Computed values

Calculations on a two-atom system of uncharged Nb and Bi in free space (lowest-lying state found, central collision (b = 0), energy in the centre-of-mass frame) with scalar-relativistic PBE0 (remark: not checked against measurements) yield a closest-approach distance at 300 eV of 1.000 angstrom, a closest-approach distance at 1000 eV of 0.747 angstrom and a closest-approach distance at 3000 eV of 0.544 angstrom. Calculations on an O atom (bonded to 1 In, 2 Ga and 1 Zn; 3.41 Å from the defect) at an O vacancy (charge +2; the missing O was bonded to 3 In and 1 Zn; nearest metals In at 2.2 Å, In at 2.3 Å, In at 2.6 Å, Zn at 2.7 Å and Ga at 3.1 Å) in amorphous InGaZnO4 (cooled at 3 K/ps) with r2SCAN (remark: not checked against measurements; a learned potential made the glass; without the cell's charged background, about 0.2 eV higher per unit of positive charge; with the core hole its sign may differ) yield an initial-state O 1s core-level binding energy shift relative to the O average in the defect-free film of -0.05 eV and an initial-state O 1s core-level shift (CLS) from the same atom's binding energy in the pristine structure of 0.20 eV. With RPBE on r²SCAN geometries, we obtain for substitutional aluminum on the tantalum site (Al_Ta) in tantalum hemicarbide (Ta2C) (P-3m1) (chemical potentials bounded by the elemental phases or spontaneous vacancy formation, competing compounds not considered) (remark: not checked against measurements) a solution energy of Al under Ta-rich conditions, relative to bulk Al of 1.74 eV and a solution energy of Al under C-rich conditions, relative to bulk Al of 0.75 eV. With r2SCAN, we obtain for the substitutional Ti-P pair (both on Al sites) in aluminum (Al) (Fm-3m) (4.66 Å pair in a 108-site cell, parent sites 4.88 Å apart, 2 host atoms common to both first shells) a minimum P-Al distance of 2.58 angstrom and a displacement of P from the ideal lattice site of 0.28 angstrom. Calculations on t-BaTiO3(001) (space group P4mm) between Ru-terminated RuAl(001) electrodes in short circuit (17 cation planes thick, ending in TiO2, CsCl-type RuAl strained to fit the film, abrupt single-domain model, at the interface that the polarization points toward) with r²SCAN+rVV10 (remark: not checked against measurements; the electrode is strained by up to 5.9%) yield an area-normalised count of contacts from film oxygen to electrode ruthenium of 12.7 per nm², a min. contact length (film O to electrode Ru) of 2.05 angstrom, an average length of interfacial contacts between O atoms of the film and Ru atoms of the electrode of 2.05 angstrom, an area-normalised count of contacts from film titanium to electrode ruthenium of 25.4 per nm², a min. contact length (film Ti to electrode Ru) of 2.77 angstrom and an average length of interfacial contacts between Ti atoms of the film and Ru atoms of the electrode of 2.77 angstrom. Calculations on polar orthorhombic (Pca21) HfO2 ((011) film at -3% biaxial strain, uniform polarization reversal with oxygen crossing the cation planes, through Pbcm) with PBEsol (remark: not checked against measurements) yield a spontaneous polarization Ps (half the switched charge along c) of 65.8 μC/cm². Calculations on B-substituted m-phase ZrO2 (P21/c) with a B cation fraction of 6.25% and a compensating O-vacancy fraction of 1.56% (relaxed lattice parameters and positions (zero stress), one Zr30B2O63 SQS, no configurational averaging) with PBEsol yield a mean static dielectric constant at fixed strain of 19.5, an ε_min^S (static, smallest principal value) of 17.0, an intermediate principal component of the static permittivity tensor (clamped) of 20.1 and a largest principal static dielectric constant at fixed strain of 21.3. Calculations on gaseous WF3Cl (name: chlorotrifluorotungsten) with CCSD(T)//ωB97X-D3(BJ) (remark: not checked against measurements; a ground state's spin is unsure) yield a vertical IE of 9.44 eV, an adiabatic ionization energy (AIE) of 8.64 eV, a vertical electron affinity of 1.74 eV and an AEA of 2.40 eV. Calculations on fcc Rh symmetric tilt Σ5 (210)/[001] GB with Al solute (Γ = 1/0.81 atoms/nm²) with r2SCAN (remark: only its sign was checked against measurements; the host has moments that may be an artifact) yield an effect of solute on work of separation, per solute atom, Rice-Wang (positive = cohesion-enhancing, negative = embrittling), ground-state solute site on either fracture surface of -0.11 eV and a change in work of separation per area, solute in the most favourable surface site on either side of the fracture of -0.02 J/m2. Calculations on the gas-phase reaction Hf(OMe)3(OEt) → HfH(OMe)3 + MeCHO with ωB97M(2)//PBE0-D3(BJ) (remark: not checked against measurements) yield a reaction enthalpy change, ΔH_rxn (298 K) of 221.9 kJ/mol. With r²SCAN+rVV10, we obtain for the reaction [C6H4N3]* + HfCp(NMe2)3 → NMe2* + [C6H4N3]Hf(C5H5)(NMe2)2 (HfCp(NMe2)3 = (cyclopentadienyl)tris(dimethylamido)hafnium) at a full inhibitor layer of benzotriazole (bound by benzotriazole + OH* → C6H4N3* + H2O; 2.1 per nm²), less one molecule per cell, on amorphous SiO2 with 4.1 OH/nm² (cell footprint 1.45 nm²) (remark: not checked against measurements; an unconfirmed saddle; one patch of a glass that a learned potential made; the reference layer relaxed to a lower form; the slab has a lower form) a transition-state energy relative to the separated reactants of -0.29 eV and a surface reaction barrier starting from the adsorbed state of 0.67 eV. Calculations on Cl at the Σ13 (510)[001] symmetric tilt grain boundary in fcc Cu (one solute atom per 0.98 nm²) with PBEsol (remark: the same calculation in r2SCAN missed its lab check) yield an E_seg at the most favorable segregation site, relative to a substitutional site in bulk Cu (negative if bound) of -1.22 eV. Calculations on HBr adsorbed on the clean Pt(111) surface (coverage 0.94 per nm², reacted: split into Br (on Pt) and H (on Pt), 1 Br-H bond opened) with rev-vdW-DF2 yield a closest bonding distance of adsorbate H to surface Pt of 1.56 angstrom. With optB88-vdW//rev-vdW-DF2, we obtain for an adlayer of TaCp on Si-terminated TaSi2(10-12) (1.53 nm² of surface per periodic cell) (remark: not checked against measurements; the surface itself rearranges) an average formation energy per adsorbate at a coverage of 2.0 nm⁻², relative to bulk Ta and gas-phase CH4 and H2 of 3.73 eV, an average formation energy per adsorbate at a coverage of 2.6 nm⁻², relative to bulk Ta and gas-phase CH4 and H2 of 3.85 eV, an average formation energy per adsorbate at a coverage of 3.3 nm⁻², relative to bulk Ta and gas-phase CH4 and H2 of 4.08 eV and an average formation energy per adsorbate at a coverage of 3.9 nm⁻², relative to bulk Ta and gas-phase CH4 and H2 of 4.34 eV. Calculations on a capacitor at V = 0 (film: wurtzite Al0.67Sc0.33N (0001), both electrodes: TiN (111) with Ti termination) (8 cation planes thick, ordered alloy with zigzag chains of the rarer cation, rock-salt TiN strained to fit the film, abrupt single-domain model, with 2/3 N added for each outermost cation at its top interface, at the top electrode) with PBEsol with a finer k-mesh on r²SCAN+rVV10 geometries (remark: the same calculation in r2SCAN+rVV10 missed its lab check; the electrode is strained by up to 5.6%; an electrode reconstructed; includes any change in the interface's bonding) yield a ΔφBn on switching P from pointing toward the electrode to pointing away from it of 0.15 eV. With r²SCAN with HSE06 band edges, we obtain for substitutional germanium on the lanthanum site (Ge_La) in hexagonal lanthana (remark: such peaks were too low in GaN; this method missed its lab check on levels) an emission peak energy for radiative hole capture in charge state -1 of 1.65 eV. With HSE06 on r²SCAN geometries, we obtain for a Ga atom (bonded to 4 O; 2.75 Å from the defect) at interstitial H (charge -1; as H on metal; nearest metals In at 1.9 Å, In at 2.0 Å, Ga at 2.8 Å, Ga at 3.2 Å and In at 3.4 Å) in a-In-Ga-O (cation ratio In:Ga = 3:1) (remark: such values missed their lab check; a learned potential made the glass; usually not the lowest form at this charge) a C_Q (e²qQ/h) of ⁷¹Ga of 14.7 MHz. With r²SCAN+rVV10//rev-vdW-DF2, we obtain for iPr-amd adsorbed on Si-terminated CoSi2(111) (iPr-amd: N,N'-diisopropylacetamidinate) (remark: the same calculation in rev-vdW-DF2 missed its lab check) an energy of formation from CH4(g), NH3(g) and H2(g) of 5.83 eV. Calculations on the transition state of the gas-phase oxidative addition RhCl(PF3) + SiH2Cl2 → RhH(SiHCl2)Cl(PF3) (triplet path, step 2 of 2) with ωB97X-D3(BJ) yield a Si–H separation for the bond that undergoes scission in the reaction of 3.52 angstrom, a Mayer bond index of the Si-H bond that the reaction cleaves of 0.00, a Rh–Si separation for the bond created by the reaction of 2.27 angstrom, a bond order (Mayer) of the Rh–Si bond formed on going from reactants to products of 0.99, a Rh–H separation for the bond created by the reaction of 1.67 angstrom and a bond order (Mayer) of the Rh–H bond formed on going from reactants to products of 0.84. Calculations on the non-close-packed step running along [11-2] on the (111) surface of iridium (Ir) (Fm-3m) (6-fold coordinated Ir atom (neighbors within 3.25 Å) on the stepped (243) surface with 8.1 Å wide terraces and unreconstructed single-layer steps) with PBEsol yield a displacement u⊥ from the bulk lattice site (normal to the vicinal plane, positive outwards) of -0.18 angstrom, an average change from bulk in the lengths of bonds to neighboring atoms of -3.3 % and a centre of the occupied d band (εd − EF) of -2.77 eV. With PBE0-D3(BJ)//ωB97X-D3(BJ), we obtain for the reaction Ti(SH)4(g) + e⁻ → Ti(SH)3(g) + SH⁻(g) (remark: not checked against measurements) a 0 K thermochemical limit for the reaction of 0.83 eV. With transition-state theory on rev-vdW-DF2//r²SCAN+rVV10 (no better than guessing on published processes), we obtain for the initial uptake of tricarbonyl(trimethylenemethane)ruthenium after the inhibitor bis(dimethylamino)dimethylsilane (100 Pa; a layer with a one-molecule gap in each cell wherever it stays, which leaves SiOCH with none) on TiN(111), with a full layer of O in the places of the next N, and H on one O in three versus methylated amorphous SiO2 (a model of SiOCH), with 2.8 Si-CH3 and 1.4 OH per nm² (precursor at 10 Pa) (remark: this method missed its lab check on sticking probabilities; first steps on ideal surfaces, not a film's selectivity; one patch of a glass that a learned potential made; the slab may have a lower form; this approach missed its lab check on selectivity; uptake on SiOCH may be too low; uptake on oxidised TiN is rough) an orders of magnitude in uptake-rate ratio, oxidized TiN over SiOCH, at 150 °C of -4.8. Calculations on adsorbed SiH2I2 on amorphous Al2O3 at an OH coverage of 7.2 groups per nm² (molecularly adsorbed at 0.90 per nm²) with ωB97M-V//r²SCAN+rVV10 (remark: not checked against measurements; partly dissociated, with a bond stretched by over 18%; one small patch, and a learned potential made the glass; the surface is metastable, as it has a lower form; a bond of the surface opens) yield an adsorption energy E_ads (negative = exothermic) of -1.44 eV. With r²SCAN-D4//ωB97X-D3(BJ), we obtain for the gas-phase dissociative electron attachment e⁻ + CrCl2 → CrCl + Cl⁻ (remark: not checked against measurements) a 0 K thermochemical limit for the reaction of 0.26 eV. With r2SCAN, we obtain for an O atom (bonded to 3 In; 3.07 Å from the defect) at an O vacancy holding two H (charge 0; as two H on metals; the missing O was bonded to 2 In, 1 Ga and 1 Zn; nearest metals Zn at 1.9 Å, Ga at 2.1 Å, In at 2.5 Å, In at 3.1 Å and In at 3.6 Å) in a-InGaZnO (In:Ga:Zn = 3:2:1) (remark: such values missed their lab check; a learned potential made the glass) a ¹⁷O quadrupolar coupling constant C_Q of 4.58 MHz and an EFG tensor asymmetry of 0.44. With HSE06 on r²SCAN geometries, we obtain for an O atom (bonded to 3 In and 1 Zn; to 3 In without the defect; 2.84 Å from the defect) at an O vacancy holding one H (charge -1; as H on metal; the missing O was bonded to 3 In and 1 Ga; nearest metals In at 1.6 Å, In at 1.7 Å, In at 2.5 Å, In at 3.3 Å and In at 3.4 Å) in amorphous In-Ga-Zn oxide (In:Ga:Zn = 4:1:1) (remark: such values missed their lab check; a learned potential made the glass; it may ionize in a larger cell; metals trap two of the electrons, and in HSE06 such forms are almost never as stable as charge +1) a ¹⁷O quadrupolar coupling constant C_Q of -2.14 MHz. With RPBE//rev-vdW-DF2, we obtain for SiBr2I2 on Si-terminated tetragonal WSi2(112) (remark: the same calculation in rev-vdW-DF2 missed its lab check; an adsorbate has partly split; a pose with a barely broken bond is lower; some starts fell apart, so it may be short-lived) an E_ads (negative if bound) of 0.06 eV and an E_f (vs. HBr(g), SiH4(g), HI(g), H2(g)) of -2.41 eV. Calculations on LaPt5 (P6/mmm) (r2SCAN structure) with LAK + Boltzmann transport with a constant mean free path (remark: not checked against measurements) yield a three-axis average of the transverse orbital MR at a field-mean free path product of 100 T nm of 3.5 %, a three-axis average of the transverse orbital MR at a field-mean free path product of 1000 T nm of 66 %, an ordinary (orbital) longitudinal magnetoresistance averaged over three axes at a field–mean-free-path product of 100 T nm of 1.9 % and an ordinary (orbital) longitudinal magnetoresistance averaged over three axes at a field–mean-free-path product of 1000 T nm of 24 %. Calculations on the aqueous cleavage of the Ge-O bond of GeCl2(OH)-OGeH3 (a cluster model of GeO2) by OH⁻ (3 further explicit waters, etchant at 1 mol/L, associative path) with ωB97M-V/C-PCM//B3LYP-D4 (remark: this method missed its lab check) yield a ΔG(INT3, adduct) vs. separated reactants at 25 °C of -56.5 kJ/mol, a G_rel of the 4th TS (Ge–O bond-breaking step, 25 °C, separated reactants as reference) of -45.8 kJ/mol and a ΔGPC relative to isolated reactants (T = 25 °C) of -77.1 kJ/mol. With TASK, we obtain for O vacancy with added N near the amorphous HfO2/amorphous In2O3 interface (a-In2O3 side of interface 1, d = 1.3 Å) (remark: one site in one model; a metastable level in HSE06; the glass itself may hold the carrier; the same calculation in HSE06 missed its lab check) a (0/-1) charge transition level above the a-In2O3 VBM of 1.63 eV. With PBEsol on HSE06 geometries, we obtain for a substitutional tantalum atom (Ta_Si) in silicon (Si) (charge -1, spin 1, about Td symmetry, nucleus: Si with 4 Si at 2.34 to 2.36 Å, 3.89 Å from the atom with the most spin, mean of 12 alike) (remark: the isotropic part lacks core polarization) a ²⁹Si a_iso of -29.1 MHz and an A_dip(²⁹Si) (A∥ = A_iso + 2A_dip) of -0.58 MHz. With r²SCAN + T-matrix and Boltzmann transport, we obtain for S on Ge's site in zinc-blende GeSi (F-43m) (ordered model, charge +1, 1 unpaired electron, no free-carrier scattering) (remark: this method missed its lab check on dopants that give free carriers; leaves out scattering by the defect's spin or reorientation; rough, as its electronic state depends on the k-points; the real, disordered material conducts heat much less well; its structure depends on the supercell's size) a phonon thermal conductivity at 300 K and a defect density of 1 × 10¹⁷ cm⁻³ of 127 W m-1 K-1, a phonon thermal conductivity at 300 K and a defect density of 1 × 10¹⁸ cm⁻³ of 124 W m-1 K-1, a κ_lat(300 K) at a defect concentration of 1×10¹⁹ cm⁻³ of 101 W m-1 K-1, a κL at 300 K with 1 × 10²⁰ defects/cm³ of 48.0 W m-1 K-1 and a lattice thermal conductivity κL (300 K, 1e21 defects/cm³) of 16.1 W m-1 K-1.